Calculated properties

Cs3InP2 in P-1, triclinic, (001) face, terminated by Cs over Cs and P, from the bulk band edges
functional: HSE06
ionization energy: 2.11 eV

scheelite-type LuVO4 in I41/a, (001) surface, ending in 2 O over LuV, from the bulk band edges
functional: r2SCAN
ionization energy: 7.73 eV

Sr3BCNCl2 in Pnma, orthorhombic, (201) face, terminated by SrCl (out of Sr2CCl) over N, SrB, SrC (out of Sr2CCl) and CCl, from the bulk band edges
functional: HSE06
ionization energy: 3.31 eV

Sm(SeO3)Cl in Pnma, orthorhombic, (001) face, terminated by OCl over Se, from the bulk band edges
functional: HSE06
remark: 4f levels left out
ionization energy: 8.24 eV

BaBi6O4(PO4)4 in P-1, (001) surface, ending in Bi over O, from the bulk band edges
functional: HSE06
ionization energy: 6.70 eV

BaLa2Cr2TiO9 in Cmmm, orthorhombic, (111) face, terminated by O (out of LaCrO) over a half-occupied layer of O, BaTi (out of BaTiO) and 2 O, from the bulk band edges
functional: HSE06
ionization energy: 5.39 eV

Cu3GaAl2Se6 in C2, monoclinic, (111) face, terminated by 3 Cu over 3 Se, 3 Cu, 3 Se and Ga2Al, from the bulk band edges
functional: r2SCAN
ionization energy: 5.09 eV

Ca4NiO6 in R-3c, rhombohedral, (01-12) face, terminated by a half-occupied layer of Ca over O, from the bulk band edges
functional: r²SCAN+U
ionization energy: 2.93 eV

Al2(SeO4)3 in R-3, rhombohedral, (01-12) face, terminated by a half-occupied layer of O over a half-occupied layer of O and O, from the bulk band edges
functional: r2SCAN
ionization energy: 9.54 eV

molysite (FeCl3) in R-3, rhombohedral, (10-14) face, terminated by Cl over FeCl2, from the bulk band edges
functional: HSE06
ionization energy: 8.72 eV

Ba3In2O5F2 in I4/mmm, tetragonal, (001) face, terminated by F over Ba, from the bulk band edges
functional: HSE06
ionization energy: 3.95 eV

Cd2Zn2TeSe3 in C2, monoclinic, (11-1) face, terminated by ZnSe over CdSe, from the bulk band edges
functional: r²SCAN+rVV10
ionization energy: 5.75 eV

CuInGa4Se8 in P-42m, (101) surface, ending in Se over Se and Ga, from the bulk band edges
functional: r²SCAN+rVV10
ionization energy: 5.49 eV

wurtzite-derived Zn3WN4, (110) face, terminated by Zn over N and Zn, from the bulk band edges
functional: HSE06
ionization energy: 6.10 eV

CuPN2 in I-42d, (110) surface, ending in N over CuP, from the bulk band edges
functional: HSE06
ionization energy: 6.18 eV

Ag2GaAlS4 in I-4, tetragonal, (102) face, terminated by S over Ag2GaAlS2, from the bulk band edges
functional: HSE06
ionization energy: 6.73 eV

Ti2Pt2AlSb in I-42d, tetragonal, (001) face, terminated by 2 Pt over Ti2AlSb, from the bulk band edges
functional: r2SCAN
ionization energy: 5.08 eV

Bi3AlO6 in Cmc2_1, orthorhombic, (110) face, terminated by O over Bi, O and Al, from the bulk band edges
functional: HSE06
ionization energy: 6.19 eV

beta-V2O5, (10-2) face, terminated by a half-occupied layer of O over O (out of VO), O, V, V (out of VO), a half-occupied layer of O and O, from the bulk band edges
functional: HSE06
ionization energy: 9.88 eV

ZnC2O4 in P21/c, (001) surface, ending in O over O and C, from the bulk band edges
functional: HSE06
ionization energy: 8.85 eV

cubic double perovskite Ba2MgWO6, (100) face, terminated by a half-occupied layer of Ba over O, from the bulk band edges
functional: r2SCAN
ionization energy: 3.92 eV

LaCuO3 in R-3c, (10-14) surface, ending in O over LaCuO, from the bulk band edges
functional: r2SCAN
ionization energy: 6.11 eV

InTa3O9 in P2_1/m, monoclinic, (001) face, terminated by 2 O over In, from the bulk band edges
functional: HSE06
ionization energy: 8.35 eV

Ca2Ge3O8 in C2/m, (31-1) surface, ending in 2 O over Ge, from the bulk band edges
functional: HSE06
ionization energy: 7.94 eV

Cu2InGaO4 in P-3m1, trigonal, (01-11) face, terminated by a half-occupied layer of Ga over O, from the bulk band edges
functional: r2SCAN
ionization energy: 4.38 eV

BaAgP in P6_3/mmc, hexagonal, (10-11) face, terminated by a half-occupied layer of Ba over Ag, from the bulk band edges
functional: HSE06
ionization energy: 2.33 eV

LaP3O9 in C222_1, orthorhombic, (010) face, terminated by 2 O over 2 P, from the bulk band edges
functional: HSE06
ionization energy: 11.21 eV

AgInTe2 in I-42d, tetragonal, (001) face, terminated by a half-occupied layer of Te over AgIn, from the bulk band edges
functional: HSE06
ionization energy: 4.85 eV

inverse spinel MgIn2O4 in P4_122, tetragonal, (100) face, terminated by a half-occupied layer of O over a half-occupied layer of In, a half-occupied layer of O and MgIn3O4, from the bulk band edges
functional: HSE06
ionization energy: 7.73 eV

Ba3AsN in C2/m, monoclinic, (110) face, terminated by BaAs over 2 Ba, from the bulk band edges
functional: r²SCAN+rVV10
ionization energy: 2.92 eV

BeZnSn2As4 in I-4, (101) surface, ending in half a plane of Zn over As, from the bulk band edges
functional: r2SCAN
ionization energy: 4.87 eV

MgGa2GeN4 in I-42m, (110) surface, ending in MgGeN2 over N, from the bulk band edges
functional: r2SCAN
ionization energy: 5.55 eV